Simulation summary

Calculations on gaseous La(iPrCp) (name: (isopropylcyclopentadienyl)lanthanum) with CCSD(T)//ωB97X-D3(BJ) (remark: not checked against measurements; a ground state's spin is unsure; spin-contaminated) yield an electron affinity at the fixed neutral geometry of 0.73 eV and an adiabatic EA of 0.76 eV.
Calculations on gaseous Fe(CO)3(thf) (name: tricarbonyl(tetrahydrofuran)iron) with ωB97M-V//ωB97X-D3(BJ) (remark: not checked against measurements; spin-contaminated) yield an electron affinity at the fixed neutral geometry of 0.10 eV, an adiabatic EA of 0.60 eV and a first VDE of the corresponding monoanion of 1.20 eV.
With ωB97M-V//ωB97X-D3(BJ), we obtain for gaseous V(NtBu)I3 (name: (tert-butylimido)triiodovanadium) (remark: not checked against measurements; far from the other functionals; the double hybrid and the other functionals disagree; probably a little low, as the bonds to iodine come out too short) an electron affinity at the fixed neutral geometry of 2.93 eV and a first VDE of the corresponding monoanion of 3.71 eV.
Calculations on gaseous ZrBr2 (name: zirconium dibromide) with r2SCAN-D4//ωB97X-D3(BJ) (remark: not checked against measurements; this method's vertical and adiabatic electronic energies are in an impossible order, so at least one is poor) yield an electron affinity at the fixed neutral geometry of 1.30 eV.
With PBE0-D3(BJ)//ωB97X-D3(BJ), we obtain for gaseous AuCl(NH3) (name: amminechlorogold) (remark: not checked against measurements; this method's vertical and adiabatic electronic energies are in an impossible order, so at least one is poor) an electron affinity at the fixed neutral geometry of 0.46 eV and an adiabatic electron affinity (anion is a weakly bound complex of fragments) of 0.42 eV.